Simulation summary

Formula  Space group  System  Theory  Remark  Result
C$_{2}$SiTa  P3m1  N$_{C}$ (next to 3 Si and 1 Ta), +4.5% biaxial strain in the (0001) plane (indexed on the ordered cell), 25% N doping  MS2  -  density of states within about 0.4 eV of the Fermi level 0.417 states/eV per atom
Ag$_{2}$BaS$_{2}$(11$\bar{2}$0) slab  P$\bar{3}$m1  4.4 Å slab  SevenNet-0 (machine-learned potential)  -  surface energy 0.34 J/m2
AgAl$_{4}$Co  R$\bar{3}$m  Ga$_{Co}$, substituted fraction x = 1/4  DFT (PBE)  -  lattice constant a 4.180 Å; lattice constant c 20.78 Å; mean distance from the doped site to its 8 nearest neighbours 2.642 Å; change in volume per atom 2.441 %
MoSeTe  -  V$_{Te}^{×}$ in a sheet, 36-atom supercell  DFT-LDA  doubtful  electron affinity 4.61 eV
vacancy-ordered double perovskite cesium hexaiodotellurate(1 1 1) slab  -  13.4 Å slab  PBE0@PBE  -  calculated smallest direct gap 2.869 eV
Ge$_{2}$Si$_{2}$TaW  -  (100)-oriented slab, with a thickness of about 8 Å, orientation given in the ordered crystal's own axes  DFT (PBE)  -  lattice constant a 3.320 Å; lattice constant b 6.633 Å; mean distance to the nearest neighbour 2.609 Å; height between the outermost atoms 6.954 Å
Mg2SSe  P3m1  (11-20) surface, 6.2 Å film  PET-OMat-S (machine-learned potential)  -  surface energy 0.48 J/m2
iron (Fe)  -  (0001)-oriented slab, thickness ≈ 10 Å, Ru substituted for the outermost Fe  DFT-LDA  -  density of states within about 0.2 eV of the Fermi level 1.174 states/eV per atom; spin polarisation near the Fermi level -2.04 %; largest spin moment on one atom 0.439 μB
monoclinic sodium azide(1 0 0) slab  -  14.8 Å slab  DFT-LDA  -  electron affinity 1.76 eV
S$_{5}$Sc$_{4}$Se  -  freestanding sheet  r2SCAN meta-GGA  doubtful: it includes the strain energy of another functional's geometry  formation energy -1.98 eV/atom
zinc-blende magnesium telluride(1 1 0) slab  -  9.2 Å slab  PET-OMAD-S+D3(BJ) (machine-learned potential)  -  surface energy 0.53 J/m2
InAl2P3  Cmc21  -  DFT (PBE)  -  formation energy -0.50 eV/atom
BiSbSe$_{2}$Te  C2/m  freestanding sheet, 1L  PBE+D3(BJ)  -  mean distance to the nearest neighbour 2.877 Å; height between the outermost atoms 7.281 Å; lattice constant a 4.132 Å; lattice constant b 7.177 Å
zinc-blende indium(III) arsenide  -  V$_{As}^{×}$, 32-atom supercell  r2SCAN meta-GGA  doubtful  net spin moment of the cell 0.334 μB; largest spin moment on one atom 0.021 μB
Mo2SeSTe2  -  sheet  HSE06 hybrid DFT  doubtful  ionization energy 6.10 eV
1T-TaSe2  P-3m1  P substituting for Se, under -3% of biaxial strain in the (0001) plane, 5.56% P  rev-vdW-DF2  -  density of states within about 0.4 eV of the Fermi level 0.396 states/eV per atom
LiS$_{6}$Ti$_{3}$  P$\bar{3}$m1  Ti$_{Li}^{×}$, vs. pure elements, 40 atoms/cell  PET-OMAD-S (machine-learned potential)  doubtful: it includes the strain energy of another functional's geometry  formation energy 0.12 eV
Pb3ZrTi2O9  P4mm  neutral O vacancy (site 1 of 6), 30-atom cell, from the pure elements  DFT (PBE)  -  formation energy 5.12 eV
Se$_{4}$SnTi(1 1 0) slab  Imma  5.2 Å slab  DFT (PBE)  -  electron affinity 5.08 eV
HfN$_{2}$Zr  C2/m  -  DFT (PBE)  -  volume 11.9 Å³/atom
hexagonal gallium(II) telluride  -  -  DFT-LDA  doubtful  density of states within about 0.2 eV of the Fermi level 0.016 states/eV per atom
AgNi(10$\bar{1}$0) slab  R$\bar{3}$m  5.4 Å slab  DFT-LDA  -  work function 4.84 eV
AlAsIn$_{2}$Sb$_{2}$  P3m1  Cd$_{In}$ (next to 3 As and 1 Sb), x_Cd = 12.5%  DFT (PBEsol)  -  calculated gap between filled and empty levels 0.000 eV
CoNi$_{2}$Si$_{6}$(1 0 0) slab  I4/mmm  7.6 Å slab  r2SCAN meta-GGA  -  work function 4.99 eV